Calculated properties

amorphous InGaZnO4 (a-InGaZnO4), O atom (neighbours Ga at 1.84 Å (which has 4 O), In at 2.06 Å (4 O), In at 2.22 Å (6 O); 2.46 Å from the defect) at an O vacancy (charge +2; the missing O was bonded to 2 In and 1 Ga; nearest metals Ga at 2.1 Å, In at 2.5 Å, In at 2.5 Å, Ga at 2.6 Å and Ga at 3.3 Å) by r2SCAN (remark: not checked against measurements; a learned potential made the glass; without the cell's charged background, about 0.2 eV higher per unit of positive charge; with the core hole its sign may differ) -> initial-state O 1s core-level shift (CLS) from the mean O binding energy in the defect-free film 0.33 eV, initial-state contribution to the O 1s binding energy shift, referenced to the same atom with no defect present 0.60 eV